DFT results

diamond cubic Si, complex formed by nickel in an interstitial position and boron at a substitutional site (Ni_i–B_Si), charge 0, spin 1/2, about Cs symmetry, nucleus: Si with 4 Si at 2.35 to 2.38 Å, 4.4 Å from the atom with the most spin, mean of 2 alike by r²SCAN on HSE06 geometries (remark: another electronic state than HSE06's; the isotropic part lacks core polarization) => isotropic ²⁹Si hyperfine coupling a 1.38 MHz, axial ²⁹Si hyperfine coupling b (A∥ = a + 2b) 0.20 MHz
4H-SiC in P63mc, complex formed by phosphorus at the silicon position and carbon on the silicon site (P_Si–C_Si), 4H polytype, charge 0, spin 1/2, on the quasi-cubic site of Si and the quasi-cubic site of Si, about C1 symmetry, nucleus: Si with 4 C at 1.88 to 1.93 Å, 3.03 Å from the atom with the most spin by DD-PBE0 on HSE06 geometries (remark: this charge is never the stable one; the isotropic part lacks core polarization) => isotropic ²⁹Si hyperfine coupling a -23.4 MHz, axial ²⁹Si hyperfine coupling b (A∥ = a + 2b) -1.61 MHz